DFT results

rev-vdW-DF2 run on WMoS2Se2 (P-6m2, hexagonal), ε_biax = +2.4% in the (0001) plane finished: energy difference ΔE with respect to the unstrained lattice = 16.95 meV per atom, mean in-plane stress σ_∥ (positive = tensile) = 5.594 GPa
PET-OMat-S (machine-learned potential) run on LiFe6Ge4 (R-3m, rhombohedral), ε_biax = +0.75% in the (0001) plane finished: energy difference ΔE with respect to the unstrained lattice = 1.303 meV per atom, mean in-plane stress σ_∥ (positive = tensile) = 2.121 GPa
r2SCAN run on In2Ga5As7 (P1), +2.4% biaxial strain in the (100) plane finished: energy difference ΔE with respect to the unstrained lattice = 11.47 meV per atom, mean in-plane stress σ_∥ (positive = tensile) = 3.095 GPa
PBE+D3(BJ) run on InGa3Se2S2 (P3m1, trigonal), -1.5% axial strain in the [1-100] direction finished: energy difference ΔE with respect to the unstrained lattice = 1.415 meV per atom, tension-positive uniaxial stress = -1.255 GPa
CHGNet 0.3.0 (machine-learned potential) run on Hf3NbO8 (Amm2, orthorhombic), ε_biax = +0.75% in the (001) plane finished: energy difference ΔE with respect to the unstrained lattice = 1.662 meV per atom, mean in-plane stress σ_∥ (positive = tensile) = 3.089 GPa
GFN1-xTB (tight binding) run on ScTi3N4 (Pm-3m, cubic), ε_biax = -1% in the (001) plane finished: energy difference ΔE with respect to the unstrained lattice = 1.542 meV per atom, mean in-plane stress σ_∥ (positive = tensile) = -3.313 GPa
PBE run on SnSi5Ge6 (Cm, monoclinic), ε = +2.4% along [100], all other strain components zero finished: energy difference ΔE with respect to the unstrained lattice = 5.774 meV per atom, tension-positive uniaxial stress = 3.332 GPa
PBE run on Pb4SSeTe2 (P2/m, monoclinic), +1.8% [100]/[010] shear strain finished: energy difference ΔE with respect to the unstrained lattice = 0.849 meV per atom, stress in shear = 0.474 GPa
PBEsol run on K4PtNi (R-3m, rhombohedral), ε = +2% along [1-100], all other strain components zero finished: energy difference ΔE with respect to the unstrained lattice = 0.904 meV per atom, tension-positive uniaxial stress = 0.381 GPa
PET-OMat-S (machine-learned potential) run on NbMoGe2Si2 (Pm, monoclinic), +1.5% biaxial strain parallel to (001), zero out-of-plane strain finished: energy difference ΔE with respect to the unstrained lattice = 7.500 meV per atom, mean in-plane stress σ_∥ (positive = tensile) = 4.892 GPa
PET-MAD-S 1.6 (machine-learned potential) run on Mg14SnSb (Amm2, orthorhombic), ε_biax = +1.2% in the (001) plane finished: energy difference ΔE with respect to the unstrained lattice = 1.390 meV per atom, mean in-plane stress σ_∥ (positive = tensile) = 0.803 GPa
LDA run on Ag6Cr2O8BrCl (P4mm), -3% uniaxial strain along [100], other dimensions held finished: energy difference ΔE with respect to the unstrained lattice = 5.954 meV per atom, tension-positive uniaxial stress = -4.112 GPa
PET-OMat-S (machine-learned potential) run on In4GaAs2Sb3 (R3m, rhombohedral), +3% biaxial strain parallel to (001), zero out-of-plane strain finished: energy difference ΔE with respect to the unstrained lattice = 17.13 meV per atom, mean in-plane stress σ_∥ (positive = tensile) = 2.595 GPa
GFN1-xTB (tight binding) run on wurtzite CuI (P63mc, hexagonal), +3% axial strain in the [0001] direction finished: energy difference ΔE with respect to the unstrained lattice = 5.583 meV per atom, tension-positive uniaxial stress = 2.029 GPa
MACE-MPA-0 (machine-learned potential) run on LiHfZr2 (Pmm2, orthorhombic), -0.75% axial strain in the [001] direction finished: energy difference ΔE with respect to the unstrained lattice = 0.177 meV per atom, tension-positive uniaxial stress = -0.340 GPa
rigid-ion Morse (force field) run on tetragonal BaTiO3 (P4mm, tetragonal), ε_biax = +1.2% in the (110) plane (remark: doubtful) finished: energy difference ΔE with respect to the unstrained lattice = 3.913 meV per atom, mean in-plane stress σ_∥ (positive = tensile) = 3.989 GPa